First-principles data

compound & symmetry & case & functional & result \\
\hline
Y$_3$Si$_2$ & P4/mbm, tetragonal & - & HSE & frequency of the lowest Γ-point optical mode (negative values denote imaginary frequencies) 87.70 cm-1 \\
ordered Cu$_3$In$_{0.5}$Al$_{0.5}$ & P-6m2, hexagonal & - & GGA-PBEsol & frequency of the lowest Γ-point optical mode (negative values denote imaginary frequencies) 96.32 cm-1; phonon-induced electrical resistivity parallel to the basal plane at room temperature 5.579 micro-ohm cm; c-axis resistivity due to electron-phonon scattering at room temperature 3.927 micro-ohm cm; λ 0.277; mean free path of electrons at room temperature 17.43 nm \\
YScV$_2$O$_8$ & I-4, tetragonal & ε$_{biax}$ = +1.5% in the (001) plane & GGA-PBEsol & frequency of the lowest Γ-point optical mode (negative values denote imaginary frequencies) 156.7 cm-1; one-third of the trace of the high-frequency dielectric tensor 5.600; long-wavelength refractive index n$_∞$ averaged over polarisation directions 2.366; optical birefringence (extraordinary minus ordinary) -0.133 \\
ScMoN3 & Cmcm & - & GGA-PBEsol & frequency of the lowest Γ-point optical mode (negative values denote imaginary frequencies) 72.75 cm-1 \\